First-principles data

scalar-relativistic LDA gives an isolated pair of neutral Sr and Cs atoms (lowest electronic state found, head-on collision, by centre-of-mass energy) (remark: not checked against measurements) a r_min at 1 eV of 2.957 angstrom, a r_min at 3 eV of 2.447 angstrom, a r_min at 10 eV of 2.014 angstrom, a r_min at 30 eV of 1.656 angstrom, a r_min at 100 eV of 1.286 angstrom and a r_min at 300 eV of 0.973 angstrom.
scalar-relativistic CCSD(T) predicts that the isolated neutral Si–Cd diatomic system (collision: head-on, energy: CM frame, electronic state: lowest found) (remark: not checked against measurements) has a r_min at 1000 eV of 0.539 angstrom and a r_min at 3000 eV of 0.3667 angstrom.
scalar-relativistic r2SCAN gives the isolated neutral Mn–Tl diatomic system (collision: head-on, energy: CM frame, electronic state: lowest found) (remark: not checked against measurements) a r_min at 300 eV of 0.887 angstrom, a r_min at 1000 eV of 0.656 angstrom and a r_min at 3000 eV of 0.475 angstrom.
scalar-relativistic PBE0 gives the isolated neutral K–Sn diatomic system (collision: head-on, energy: CM frame, electronic state: lowest found) (remark: not checked against measurements) a r_min at 1 eV of 2.311 angstrom, a r_min at 3 eV of 2.106 angstrom, a r_min at 10 eV of 1.761 angstrom, a r_min at 30 eV of 1.451 angstrom, a r_min at 100 eV of 1.122 angstrom and a r_min at 300 eV of 0.841 angstrom.
scalar-relativistic PBE0 predicts that the isolated neutral Cr–Ba diatomic system (collision: head-on, energy: CM frame, electronic state: lowest found) (remark: not checked against measurements) has a r_min at 1 eV of 2.273 angstrom, a r_min at 3 eV of 1.965 angstrom, a r_min at 10 eV of 1.657 angstrom, a r_min at 30 eV of 1.394 angstrom, a r_min at 100 eV of 1.107 angstrom and a r_min at 300 eV of 0.864 angstrom.
scalar-relativistic Hartree-Fock predicts that the isolated neutral Cd–Pt diatomic system (collision: head-on, energy: CM frame, electronic state: lowest found) (remark: not checked against measurements) has a r_min at 300 eV of 0.998 angstrom, a r_min at 1000 eV of 0.749 angstrom and a r_min at 3000 eV of 0.552 angstrom.
scalar-relativistic MP2 gives an isolated pair of neutral Al and Ga atoms (lowest electronic state found, head-on collision, by centre-of-mass energy) (remark: not checked against measurements) a r_min at 1 eV of 1.842 angstrom, a r_min at 3 eV of 1.707 angstrom, a r_min at 10 eV of 1.469 angstrom, a r_min at 30 eV of 1.184 angstrom, a r_min at 100 eV of 0.898 angstrom and a r_min at 300 eV of 0.684 angstrom.
scalar-relativistic MP2 gives the isolated neutral Ni–Rh diatomic system (collision: head-on, energy: CM frame, electronic state: lowest found) (remark: not checked against measurements; less sure, as one determinant describes the pair poorly; far from CCSD(T), as second order isn't enough) a r_min at 1 eV of 1.619 angstrom.
scalar-relativistic MP2 gives the isolated neutral Mn–Bi diatomic system (collision: head-on, energy: CM frame, electronic state: lowest found) (remark: not checked against measurements; lacks spin-orbit coupling, which matters here) a r_min at 1 eV of 2.182 angstrom, a r_min at 3 eV of 1.997 angstrom, a r_min at 10 eV of 1.723 angstrom, a r_min at 30 eV of 1.462 angstrom, a r_min at 100 eV of 1.168 angstrom and a r_min at 300 eV of 0.904 angstrom.
scalar-relativistic PBE0 predicts that the isolated neutral Ga–Lu diatomic system (collision: head-on, energy: CM frame, electronic state: lowest found) (remark: not checked against measurements) has a r_min at 1 eV of 2.064 angstrom, a r_min at 3 eV of 1.926 angstrom, a r_min at 10 eV of 1.667 angstrom, a r_min at 30 eV of 1.394 angstrom, a r_min at 100 eV of 1.112 angstrom and a r_min at 300 eV of 0.874 angstrom.
scalar-relativistic Hartree-Fock predicts that the isolated neutral Be–Hg diatomic system (collision: head-on, energy: CM frame, electronic state: lowest found) (remark: not checked against measurements) has a r_min at 1000 eV of 0.4005 angstrom and a r_min at 3000 eV of 0.256 angstrom.
scalar-relativistic MP2 gives the isolated neutral H–Sc diatomic system (collision: head-on, energy: CM frame, electronic state: lowest found) (remark: not checked against measurements) a r_min at 1 eV of 1.186 angstrom, a r_min at 3 eV of 1.080 angstrom, a r_min at 10 eV of 0.876 angstrom, a r_min at 30 eV of 0.653 angstrom, a r_min at 100 eV of 0.4403 angstrom and a r_min at 300 eV of 0.2758 angstrom.
scalar-relativistic ωB97M-V gives the isolated neutral Ru–Tl diatomic system (collision: head-on, energy: CM frame, electronic state: lowest found) (remark: not checked against measurements; lacks spin-orbit coupling, which matters here) a r_min at 1 eV of 2.088 angstrom, a r_min at 3 eV of 1.974 angstrom, a r_min at 10 eV of 1.771 angstrom, a r_min at 30 eV of 1.534 angstrom and a r_min at 100 eV of 1.248 angstrom.
scalar-relativistic Hartree-Fock gives the isolated neutral Zn–Se diatomic system (collision: head-on, energy: CM frame, electronic state: lowest found) (remark: not checked against measurements) a r_min at 1000 eV of 0.582 angstrom and a r_min at 3000 eV of 0.4045 angstrom.
scalar-relativistic Hartree-Fock predicts that the isolated neutral Na–V diatomic system (collision: head-on, energy: CM frame, electronic state: lowest found) (remark: not checked against measurements) has a r_min at 1 eV of 2.370 angstrom, a r_min at 3 eV of 1.892 angstrom, a r_min at 10 eV of 1.450 angstrom, a r_min at 30 eV of 1.168 angstrom, a r_min at 100 eV of 0.874 angstrom and a r_min at 300 eV of 0.609 angstrom.
scalar-relativistic MP2 predicts that an isolated pair of neutral F and Ge atoms (lowest electronic state found, head-on collision, by centre-of-mass energy) (remark: not checked against measurements) has a r_min at 1000 eV of 0.4136 angstrom and a r_min at 3000 eV of 0.2695 angstrom.